Calculated properties

1. a regular Si-O bond near the interface of SiO2 on Si0.5Ge0.5(001) strained to Si, 0.8 Å into the amorphous SiO2 from interface 1, total charge 0, reaction: among the atoms of Si-O + H2O, a step that breaks O-H and forms Si-O, Si-O and O-H: HISS + transition-state theory with a kT/h prefactor (remark: one path at one site in one model; a more direct path may be much lower; not checked against measurements) log10 of the ZPE-corrected forward rate constant in s⁻¹ at 125 °C -15.8, log10 of the ZPE-corrected forward rate constant in s⁻¹ at 400 °C -3.8, log10(k$_{reverse}$ [s⁻¹]) at 125 °C, incl. ZPE 2.6, log10(k$_{reverse}$ [s⁻¹]) at 400 °C, incl. ZPE 7.1